formula & symmetry & method & mean electron effective mass [m_e] \\
\hline
Sr4CrRuO8 & Cmmm & r2SCAN+U & 2.50 \\